1. orthorhombic strontium hydroxide fluoride [Pmn2₁, #31]: r2SCAN incompressibility 54 GPa
2. Ni2Nb8O15 [C2/c], (10-2) surface: r2SCAN surface energy 1.12 J/m^2
3. rhombohedral Ba2 Bi1 Nb1 O6 [R3̄, #148]: r²SCAN+rVV10 total magnetic moment per atom 0.00 μ_B/atom
4. rhombohedral Cu1 Ge1 P1 Se1 [R3m, #160]: r2SCAN incompressibility 78 GPa
5. KDy2Cu3S5 [Cmcm]: r²SCAN+rVV10 (remark: 4f levels left out) theoretical E_g^dir 1.72 eV
6. cubic Au1 Ru1 Sc2(111) [Fm3̄m, #225]: r2SCAN work function 3.57 eV
7. V₅SiB₂ T2 phase: r2SCAN ρ 5.71 g/cc, formation energy ΔE_cp relative to the most competing phases -41 meV per atom, cohesive energy per atom 5.81 eV/atom, N(E_F) 0.42 per eV per atom
8. chalcopyrite BeSnAs₂: HSE06, with r²SCAN's spin-orbit correction theoretical cell absorber E_g 1.21 eV
9. tetragonal Fe3 Ge1 Rh4 [P4/mmm, #123]: r2SCAN incompressibility 219 GPa
10. trigonal Sb2 Se6 Sn1 Tl2 [P3̄1m, #162], no spin: r²SCAN+rVV10 E_form -0.36 eV/atom
11. LaCu3Cr4O12 [Im-3]: r²SCAN+U incompressibility 222 GPa
12. triclinic C₁₄H₇O₃N₂Cl₂F [P1̄, #2]: G0W0 with the Bethe-Salpeter equation (from r²SCAN) theoretical optical band gap (G0W0-BSE) 2.81 eV, G0W0-BSE energy of the first direct exciton 2.82 eV, theoretical excitonic binding energy entering the optical bandgap 1.84 eV, S_1 exciton binding energy on the G₀W₀ band structure 1.84 eV